Formula  Space group  System  Functional  Remark  Result  experimental value
AlInTi<sub>2</sub>  I-4m2, No. 119  -  r²SCAN  -  density of states within about 0.2 eV of the Fermi level 0.478 states/eV per atom; mean Fermi velocity 2.708 10⁵ m/s; Drude plasma energy (mean over directions) 2.323 eV; Drude plasma energy (in the basal plane) 2.163 eV; Drude plasma energy (along c) 2.612 eV; resistivity times mean free path, ρλ (mean over directions) 29.11 10⁻¹⁶ Ω m²  -
V<sub>3</sub>HfP<sub>2</sub>  I4mm, No. 107  biaxially strained by +1.5% in the (110) plane, cell otherwise fixed  r2SCAN+SOC  -  density of states within about 0.2 eV of the Fermi level 0.742 states/eV per atom; energy relative to the unstrained cell 9.568 meV/atom; mean in-plane stress, positive in tension 6.988 GPa  -
Cu<sub>3</sub>Li<sub>5</sub>  P4/mmm, No. 123  -  HSE06  -  density of states within about 0.2 eV of the Fermi level 0.292 states/eV per atom  -
AuTa  Cmme, No. 67  at 20 GPa  LDA  -  density of states within about 0.2 eV of the Fermi level 0.626 states/eV per atom; mean Fermi velocity 5.302 10⁵ m/s  -
In4BSb5  Imm2  +1% biaxial strain in the (001) plane, other dimensions held  LDA  -  density of states within about 0.2 eV of the Fermi level 0.050 states/eV per atom  -
Pd2Si  Fm-3m  -  optB86b-vdW  -  density of states within about 0.2 eV of the Fermi level 0.591 states/eV per atom; mean Fermi velocity 5.581 10⁵ m/s; energy relative to the P-62m structure 100.2 meV/atom  -
L10 CuAu  P4/mmm, No. 123  -2.4% uniaxial strain parallel to [001]  GW (G0W0@PBE)  -  density of states within about 0.2 eV of the Fermi level 0.312 states/eV per atom  -
1T-TaS2  P-3m1  -1.2% biaxial strain in the (0001) plane  GW (G0W0@PBEsol)  -  density of states within about 0.2 eV of the Fermi level 0.440 states/eV per atom; mean Fermi velocity 5.865 10⁵ m/s  -
Ir<sub>2</sub>TaZr<sub>5</sub>  P-4m2, No. 115  -  HSE06  -  density of states within about 0.2 eV of the Fermi level 0.885 states/eV per atom  -
Ga<sub>2</sub>InNAs<sub>2</sub>  Imm2, No. 44  [100], [001] shear strain component = +3.38%  r²SCAN  -  density of states within about 0.2 eV of the Fermi level 0.044 states/eV per atom; energy relative to the unstrained cell 4.025 meV/atom; shear stress 1.908 GPa  -
cobalt distannide  Fm-3m, No. 225  +1% (001) biaxial strain  PBEsol  -  density of states within about 0.2 eV of the Fermi level 0.577 states/eV per atom; mean Fermi velocity 5.611 10⁵ m/s; energy relative to the unstrained cell 2.340 meV/atom; mean in-plane stress, positive in tension 1.938 GPa  -
Pt<sub>3</sub>Co  C2/m, No. 12  -  PBEsol+SOC  -  density of states within about 0.2 eV of the Fermi level 1.216 states/eV per atom; largest spin moment on one atom 1.977 μB; largest orbital moment on one atom, in size 0.062 μB  Pt3Co (L1_2 ordered, Pm-3m): ordered moment = 1.64 μB (for Co, bulk, chemically ordered, polarized neutron scattering)
RuLa  P6<sub>3</sub>/mmc, No. 194  -  HSE06  doubtful  density of states within about 0.2 eV of the Fermi level 0.359 states/eV per atom  -
Pd<sub>2</sub>PtMg  P4/mmm, No. 123  -  optB88-vdW  -  density of states within about 0.2 eV of the Fermi level 0.937 states/eV per atom  -
Ag<sub>2</sub>PdMg<sub>4</sub>  R-3m, No. 166  -  TASK  -  density of states within about 0.2 eV of the Fermi level 0.330 states/eV per atom  -
AlBNP  Pmm2, No. 25  -  HISS+SOC  -  density of states within about 0.2 eV of the Fermi level 0.131 states/eV per atom  -
GaZn<sub>2</sub>Ti<sub>3</sub>  P4/mmm, No. 123  +1.5% (001) biaxial strain  r²SCAN  -  density of states within about 0.2 eV of the Fermi level 0.906 states/eV per atom; energy relative to the unstrained cell 2.314 meV/atom; mean in-plane stress, positive in tension 1.332 GPa  -
Ga<sub>3</sub>Cu<sub>2</sub>La  P6/mmm, No. 191  -  optB88-vdW  -  density of states within about 0.2 eV of the Fermi level 0.331 states/eV per atom  -
LaPt4Zn  Cmmm  -  LDA (VWN)  -  density of states within about 0.2 eV of the Fermi level 0.422 states/eV per atom  -
Tl4SbAsBi2  I-4  -  LDA  -  density of states within about 0.2 eV of the Fermi level 0.198 states/eV per atom  -
Al<sub>3</sub>NiCoRu  P4mm, No. 99  biaxially strained by +2% in the (110) plane, cell otherwise fixed  r²SCAN  -  density of states within about 0.2 eV of the Fermi level 0.359 states/eV per atom; energy relative to the unstrained cell 13.84 meV/atom; mean in-plane stress, positive in tension 8.636 GPa  -
WTi  I4/mmm, No. 139  -  WC  -  density of states within about 0.2 eV of the Fermi level 1.433 states/eV per atom  -
Ti<sub>2</sub>WTaSi<sub>4</sub>  Pmm2, No. 25  -  MS-PBEl  -  density of states within about 0.2 eV of the Fermi level 0.448 states/eV per atom  -
CuAu<sub>3</sub>  Pmm2, No. 25  -  MS-PBEl  -  density of states within about 0.2 eV of the Fermi level 0.318 states/eV per atom; mean Fermi velocity 10.55 10⁵ m/s  -